Calculated properties

Within r2SCAN, the neutral V_S defect (next to 1 Ga, 1 Mg and 2 Y) in MgYGaS₄ in Imma, orthorhombic (28-atom supercell, elemental reference states) is found to have an E_f of 3.34 eV.

Within SevenNet-l3i5 (machine-learned potential), a LaCu₂P₂(100) slab in I4/mmm, tetragonal (11.6 Å thick) is found to have a surface energy γ of 0.87 J/m2.

The Zr_Ti defect (site 3 of 3) in HfNbTi₃C₅ in R3m, rhombohedral (site fraction 1/12) was studied in r²SCAN+SOC, where its electronic density of states near the Fermi level (within about 0.4 eV) equals 0.212 states/eV per atom.

Within HSE03, the Li_Ni defect in rhombohedral perovskite LaNiO₃ (site fraction 1/8) is found to have a total spin magnetic moment of the cell of 5 μ_B and a maximum local spin moment of 1.278 μ_B.

Sc₂ZrAlC in P4/mmm, tetragonal was studied in r2SCAN, where its atomic volume equals 18.3 Å³/atom.

Within PET-MAD-S 1.6+D3(BJ) (machine-learned potential), RbK₂H₂F in I4/mmm, tetragonal (remark: without LO-TO splitting) is found to have a top zone-centre optical mode of 778 cm⁻¹.

Within r2SCAN, NbMo5PtAg in Pmm2 is found to have an a of 5.021 Å, a b-axis length of 5.035 Å and a c-axis lattice parameter of 5.039 Å.

Within r2SCAN, the neutral Znᵢ defect in ZnVF₅ in C2/c, monoclinic (periodic cell with 28 atoms) is found to have a largest host-atom relaxation distance of 0.488 Å.